Computed values

| formula | space group | case | lab value | theory | remark | electron effective mass [m_e] |
|---|---|---|---|---|---|---|
| As1 Br1 Te1 | P3m1 | - | - | TASK | - | 0.31 |
| hexagonal La2O3 | - | +1% axial strain in the [11-20] direction | - | BLYP | doubtful | 1.46 |
| C9H11ClN2O | P-1 | at 0.5 GPa | - | optB88-vdW | doubtful | 5.22 |
| Be1 Mn1 S2 | I-42d | - | - | PBEsol | doubtful: two programs disagree under PBEsol | 2.48 |
| Al3 Ga5 Se5 Te3 | P3m1 | - | - | HSE06+D3 | doubtful | 0.53 |
| ZnTe | P6422 | - | ZnTe (cubic (Td), F-43m): electron mass 0.12 m_e (single crystal) | PBEsol | - | 0.05 |
| RhC6N6H3 | P-31m | +2.4% biaxial strain in the (0001) plane, other dimensions held | - | PBEsol | - | 1.94 |
| pyrite-type PtN2 | - | +1.5% axial strain in the [001] direction | - | PBEsol | doubtful | 0.57 |
| Ag1 F3 Li2 | P-3m1 | at 3 GPa | - | r2SCAN | - | 1.22 |
| ordered GaSe0.5S0.5 | R3m | under biaxial strain of -1% in the (0001) plane | - | rev-vdW-DF2 | doubtful | 0.15 |
| H2 La2 S1 Te1 | P-3m1 | - | - | PBEsol | - | 0.31 |
| CO2-III | Cmce | at 8 GPa | - | r2SCAN+D3(BJ) | - | 1.11 |